| formula | symmetry | system | lab value | functional | remark | computed band gap [eV] |
|---|---|---|---|---|---|---|
| NiCdSb3 | I4mm | - | - | rVV10 | - | 0.00 |
| In5Al2GaSe8 | C2 | - | - | PBE0 | - | 1.03 |
| cubic Laves phase NbCr2 | - | - | - | WC | - | 0.00 |
| InAlP2 | P3m1 | - | Al0.5In0.5P (alloy, F-43m): smallest direct gap = 2.61 eV (film, 6e+17 carriers per cm³, p-type cladding layer in laser structure, photoreflectance) | PBE | - | 1.18 |
| Cd4SSe2Te | P3m1 | -0.75% isotropic strain within the (0001) plane | - | PW91 | doubtful: the gap is so narrow that the bands may be crossed or inverted | 0.02 |
| ZrNb2CN2 | P3m1 | - | - | SCAN | - | 0.00 |
| ordered ZnTe0.75S0.25 | Cc | P1 ordering, 42% unlike pairs | - | PBEsol | - | 0.87 |
| Ir2N | P63/mmc | - | - | RPBE | - | 0.00 |
| NiCu2Zn | P4/mmm | P = 1.5 GPa | - | PBE | - | 0.00 |
| L11 CoPt | - | ε = -4.5% along [0001], all other strain components zero | unstrained CoPt (P4/mmm): band gap = 0 eV (metallic, no gap) | PBEsol | - | 0.00 |
| lanthanum yttriate | P3m1 | ε = +3% along [11-20], all other strain components zero | - | GW (G₀W₀@PBE) | - | 5.39 |
| vanadium(IV) selenide | - | nanosheet, using the NbSe2 cell parameters | - | PBEsol | - | 0.15 |
| GeSiCSn | Pmn21 | - | - | LDA | doubtful: the gap is so narrow that the bands may be crossed or inverted | 0.10 |
| HgZnTe2 | P-4m2 | - | - | r2SCAN | - | 0.34 |
| cuprite (red copper oxide) | - | (001) plane strained biaxially by +1.5%, remaining dimensions unchanged | unstrained Cu2O (Pn-3m): band gap = 2.2 eV (0 K) | PBE0 | - | 2.76 |
| NbW2MoSe8 | Pmm2 | +1.5% isotropic strain within the (010) plane | - | GFN1-xTB (tight binding) | - | 0.00 |
| BaSrZr2O6 | P4/mmm | - | - | RPBE | - | 3.30 |
| ordered Ga0.75Al0.25As | Cm | - | Ga0.75Al0.25As (alloy, F-43m): band gap = 1.81 eV (film, 300 K, direct, reflectivity) | GW (G₀W₀@PBE) | - | 1.57 |
| lead zirconate titanate 50/50 | P4mm | +2.4% isotropic strain within the (001) plane | - | TPSS | - | 1.79 |
| Li2AuSn | F-43m | at 5 GPa | - | LDA | - | 0.00 |
| InAlPAs | Pmm2 | P = 1 GPa | - | SCAN | - | 1.43 |
| ordered Ge0.5Si0.5O2 | Cmmm | sheared by +4.5% between the [010] and [100] axes | - | HSE06@PBE | - | 4.67 |
| antiperovskite Ca3SnO | Pm-3m | +3.6% shear strain between [001] and [110] | - | r2SCAN+D3(BJ) | doubtful: so small a gap may close between the k-points | 0.09 |
| K3NaSe2O8 | P-3m1 | using the K3NaS2O8 cell parameters | - | HSE06@PBE | - | 6.19 |